| compound | space group | case | method | result | observed |
|---|---|---|---|---|---|
| hexagonal intermetallic LaFe2Ga | P6_3/mmc, hexagonal | - | DFT-PBEsol | shear modulus (Hill average) 35.64 GPa; Young's modulus (Hill average) 95.37 GPa; elastic constant C11 189.3 GPa; elastic constant C12 69.36 GPa; elastic constant C13 69.99 GPa; elastic constant C33 113.0 GPa | - |
| tetragonal intermetallic Mg4Ta2Pd3Ir3 | P4/mmm, tetragonal | - | DFT-PBEsol | lowest optical phonon at the zone centre (negative if imaginary) 78.34 cm⁻¹ | - |
| trigonal intermetallic CoPt | P-3m1, trigonal | - | TASK | calculated band gap 0.00 eV | CoPt (phase not stated): band gap = 0 eV (metallic, no gap) |
| TiCoNi2 | P4/mmm | - | mBEEF | formation energy -0.41 eV per atom | - |
| tetragonal K2BaPtO4 (potassium barium platinum oxide) | I-4m2, tetragonal | - | WC | formation energy -1.47 eV per atom | - |
| VTaS4 | P-1 | - | DFT-PBEsol | volume 17.4 Å³ per atom | - |
| Sr6SSe3Te2 | C2/m | - | DFT (r2SCAN) | formation energy -2.25 eV per atom | - |
| cubic intermetallic VCo2 | Fd-3m, cubic | - | DFT-PBEsol | bulk modulus 262 GPa | - |
| hexagonal NaNbS2 (sodium niobium sulfide) | P-6m2, hexagonal | - | DFT (r2SCAN) | formation energy -1.44 eV per atom | - |
| monoclinic Cu2GeSn3Te6 | C2/m, monoclinic | - | DFT (LDA) | density of states within about 0.4 eV of the Fermi level 0.385 states/eV per atom | - |
| tetragonal ZnTiN2 (zinc titanium nitride) | I-42d, tetragonal | - | MS1 | hole mass (harmonic mean over directions) 0.962 m_e | - |
| Hf3Zr3GaBi2 | P-62m | - | DFT (r2SCAN) | volume 22.3 Å³ per atom | - |
| orthorhombic C2N5Nb7 | Immm, orthorhombic | Immm ordering, 29% unlike pairs | DFT (r2SCAN) | density of states within about 0.4 eV of the Fermi level 0.444 states/eV per atom; energy relative to the Immm order with 48% unlike pairs 11.71 meV/atom | - |
| V3Te2Se4 | Cm | +1% uniaxial strain along [010] | r²SCAN+D3(BJ) | longest distance from Te to its first shell of neighbours 2.756 Å; mean transverse strain -0.315 % | - |
| Ti2CoRuGe2 | Pmc21 | - | PET-OMat-S (machine-learned potential) | shear modulus (Hill average) 59.80 GPa; Young's modulus (Hill average) 159.8 GPa; Poisson's ratio (Hill average) 0.336; longitudinal speed of sound in a polycrystal 5.655 km/s; transverse speed of sound in a polycrystal 2.810 km/s; elastic Debye temperature 383.7 K | - |
| orthorhombic intermetallic IrCo2Cu2Al | Imm2, orthorhombic | - | PET-OMat-S (machine-learned potential) | volume 12.6 Å³ per atom | - |